We ran r²SCAN on HfLa$_{2}$MgO$_{6}$ (R$\bar{3}$, #148) and found that its harmonic average of the effective mass of holes over crystal directions is 1.101 m₀. When Ba3Mo2O9 (R-3c) is calculated with GGA-PBEsol, the harmonic average of the effective mass of holes over crystal directions is 5.673 m₀. We ran SG4 on AuCs$_{2}$CuSe$_{2}$ (C2/m, #12) (remark: doubtful) and found that its harmonic average of the effective mass of holes over crystal directions is 0.453 m₀. When Sc2GeO5 (I41/amd) is calculated with mBJ (remark: doubtful), the harmonic average of the effective mass of holes over crystal directions is 0.940 m₀.